formula & system & method & remark & result \\
\hline
amorphous In-Zn-O with In:Zn = 1:2 & O atom (bonded to 2 In and 2 Zn; 2.87 Å from the defect) at an O vacancy holding two H (charge +2; as one H on metal and a hydroxyl; the missing O was bonded to 2 In and 2 Zn; nearest metals In at 2.1 Å, Zn at 2.1 Å, Zn at 2.4 Å, In at 2.8 Å and Zn at 3.0 Å) & LAK on r2SCAN geometries & such values missed their lab check; a learned potential made the glass & ¹⁷O quadrupolar coupling constant C_Q 1.76 MHz \\
low quartz (silicon dioxide) & F$_{\mathrm{i}}$, spin state with total moment 0 μB for defect charge +1 and 1 μB for defect charge 0, metastable form of the defect at charge +1 & HISS & the same atoms are lower as another defect; such values missed their lab check & Franck–Condon shift d$_{FC}$ in charge state 0, from the geometry of charge state +1 6.08 eV \\
reaction Cu(P(CH3)3)Cp(g) + 15/2 N2O(g) → Cu(s) + P(CH3)3(g) + 5 CO(g) + 15/2 N2(g) + 5/2 H2O(g) & - & r2SCAN+rVV10//rev-vdW-DF2 & this method missed its lab check, putting depositions too far uphill & reaction energy (electronic) -13.45 eV; Δ$_{r}$G at 200 °C, p$_{i}$ = 1 bar for every gas -19.68 eV; Δ$_{r}$G at 300 °C, p$_{i}$ = 1 bar for every gas -20.84 eV; Δ$_{r}$G at 400 °C, p$_{i}$ = 1 bar for every gas -22.01 eV \\
4H-SiC (P63mc) with Bi on 0.781% of the Si sites (3.8×10²⁰ cm⁻³) & periodic array of neutral dopants, site beside 4 C (quasi-cubic), at the undoped r2SCAN lattice, site symmetry 3m, no spin-orbit coupling & LAK on r2SCAN geometries & not checked against measurements; another form is close in energy, and other methods may prefer it; one dopant per cell can't show mixed charge states & number of free carriers per dopant atom in the host bands 0.00 \\
gaseous NiI2 & - & ωB97M-V//ωB97X-D3(BJ) & - & multiplicity of the electronic ground state 3 \\
Ge(100)-(2×1) slab fully F-capped at the dimers, one F per dimer atom & etch step (*Ge)2GeF2 + Br(g) → (*Ge)GeBrF2 + *Ge• (Br• breaking the Ge-Ge back bond; once the site has reacted with 1 F2), 1.28 nm² surface cell & RPBE//r2SCAN+rVV10 & not checked against measurements; without the halogen atom's spin-orbit coupling & ΔE$_{rxn}$ (separated reactants → product, most favourable site found) -1.15 eV \\
(2×1)-reconstructed Si(100) surface with each dimer capped by one NH$_{2}$ and one H and all NH$_{2}$ on the same side of the row & band of the Hf-Cl stretch of Cl bonded to Hf (the lower in wavenumber of 2 such; one mode per cell) at the reacting site after the step N-H* + HfCl4 → N-HfCl3* + HCl, cell area 1.2 nm² & r2SCAN+rVV10 & not checked against measurements; the product may have lower forms; less sure, as it couples to atoms that were held & surface-normal component of the infrared intensity per cell 0.1 km/mol \\
In$_{2}$O$_{3}$ in the amorphous phase & In atom (bonded to 5 O at 2.04 to 2.20 Å), defect-free quenched configuration #7 & LAK on r2SCAN geometries & such values missed their lab check, which had only other elements; a learned potential made the glass & ¹¹⁵In NQCC (C_Q) 107 MHz \\
hydroxylated m-HfO$_{2}$($\bar{1}$11) slab with 2.3 singly coordinated and 2.3 bridge-bonded OH groups per nm² of surface & C atom (in C5HF6O2; bonded to 3 F and C; one of 2 alike) of reacted hexafluoroacetylacetone (enol) (split into C5HF6O2 (on Hf) and H (on O)), adsorption density 0.76 nm⁻² & HSE06 ΔSCF on r2SCAN+rVV10 geometries & not checked against measurements; other products may be lower & core-level C 1s binding-energy shift relative to C bonded to 3 F and C in gaseous Hhfac, a mean over 2 such atoms -1.35 eV \\
initially bare tetragonal SrTiO3(001), SrO-ended, after replacing 0.8 O per nm² by S & 1.21 nm² surface cell & r2SCAN+rVV10 & - & E$_{VBM}$ − E$_{vac}$ for the upper half of the slab -4.53 eV; conduction band minimum of the slab's upper half relative to vacuum -2.34 eV \\
Bi-substituted diamond (Fd-3m, Bi/(Bi+C) = 3.12%, Bi content 5.5×10²¹ cm⁻³) & non-SOC calculation, ordered array of neutral impurities, host at its undoped r2SCAN lattice constants & r2SCAN & not checked against measurements; its carriers are neither clearly free nor bound & mean energy of the Bi s level in the conduction band (above the valence band edge) 4.00 eV; bottom of the Bi s level in the conduction band (above the valence band edge) 3.56 eV; top of the Bi s level in the conduction band (above the valence band edge) 4.36 eV; filling of the Bi s level in the conduction band 27 %; share on Bi of the Bi s level in the conduction band 35 % \\
Mg at the Σ9 (114)[1-10] symmetric tilt grain boundary in bcc W & substituting for W, 1.17 solute atoms per nm² & PBEsol + spin-orbit coupling + Landauer transport & the same calculation in r2SCAN missed its lab check on pure metals' clean boundaries; may not be converged & additional specific resistance due to the solute 0.010 fΩ m²; area-normalized resistance 1.61 fΩ m²; mean reflection coefficient for electrons 56.5 %; Landauer conductance per unit area 0.3510 ×10¹⁵ S/m² \\